Crystal & Theory & Remark & Result & experiment \\
\hline
I$\bar{4}$2d cadmium tin arsenide (110)/I$\bar{4}$2d copper indium telluride (110) & r2SCAN+rVV10 with HSE06 band edges & not checked against measurements & E$_v$(CdSnAs$_2$) - E$_v$(CuInTe$_2$) -0.08 eV; E$_c$(CdSnAs$_2$) - E$_c$(CuInTe$_2$) -0.72 eV & - \\
Cmcm scandium monogermanide (010) on a Fmmm Rb$_2$P$_3$(011) substrate & r2SCAN+rVV10 & this method failed a lab check: work of separation & work of separation per unit area 0.83 J/m² & - \\
Ni(001) on WO3(−101) (monoclinic tungsten trioxide structure) & r2SCAN+rVV10 with HSE06 band edges & - & barrier height Φ$_{Bn}$ 0.06 eV & - \\
dizirconium silicide/silicon(110) metal-semiconductor junction, with segregated C & r²SCAN & - & γ$_{int}$ 0.80 J/m² & - \\
cobalt disilicide/silicon(110) metal-semiconductor junction & r2SCAN with HSE06 band edges & - & barrier height Φ$_{Bn}$ 0.55 eV; barrier height Φ$_{Bp}$ 0.57 eV & CoSi2 on Si: Schottky barrier for electrons 0.64 eV (n-type, (100) and (111) substrates, I-V), Schottky barrier for holes 0.42 eV (low-doped p-type) \\
crystalline WYC$_2$ in contact with hafnium oxide, interfacial oxygen 4.5 nm⁻² & r²SCAN & a learned potential made the glass & workfunction of the detached gate metal 3.579 eV & - \\
In$_{0.125}$Al$_{0.5}$Ga$_{0.375}$As$_{0.5625}$P$_{0.4375}$/In$_{0.125}$Al$_{0.6875}$Ga$_{0.1875}$As$_{0.3125}$P$_{0.6875}$ interface, pseudomorphic on GaAs(001) & HSE06 + SOC & - & E$_c$(In$_{0.125}$Al$_{0.6875}$Ga$_{0.1875}$As$_{0.3125}$P$_{0.6875}$) - E$_c$(In$_{0.125}$Al$_{0.5}$Ga$_{0.375}$As$_{0.5625}$P$_{0.4375}$) -0.219 eV; E$_v$(In$_{0.125}$Al$_{0.5}$Ga$_{0.375}$As$_{0.5625}$P$_{0.4375}$) - E$_v$(In$_{0.125}$Al$_{0.6875}$Ga$_{0.1875}$As$_{0.3125}$P$_{0.6875}$) 0.175 eV; calculated band gap E$_g$ of In$_{0.125}$Al$_{0.5}$Ga$_{0.375}$As$_{0.5625}$P$_{0.4375}$ 1.981 eV; calculated band gap E$_g$ of In$_{0.125}$Al$_{0.6875}$Ga$_{0.1875}$As$_{0.3125}$P$_{0.6875}$ 1.936 eV & - \\
TiSi2 on Si(111), with segregated Pt & r²SCAN & - & γ$_{int}$ 0.83 J/m² & - \\
Hf$_{0.9}$Al$_{0.1}$O$_{1.95}$ in contact with gallium nitride & dielectric-dependent PBE0 & a learned potential made the glass & calculated band gap of the dielectric 6.068 eV & - \\
largely disordered SrW in contact with hafnium oxide, interfacial oxygen 4.5 nm⁻² & r²SCAN & a learned potential made the glass & workfunction of the detached gate metal 2.747 eV & - \\
osmium/gallium nitride (0001) metal-semiconductor junction & r2SCAN with HSE06 band edges & this method failed its lab check & barrier height Φ$_{Bn}$ 1.97 eV; barrier height Φ$_{Bp}$ 1.18 eV & - \\
crystalline yttrium in contact with zirconia, interfacial oxygen 4.5 nm⁻² & r2SCAN with HSE06 band edges & a learned potential made the glass; doubtful & barrier height Φ$_{Bp}$ 4.422 eV & - \\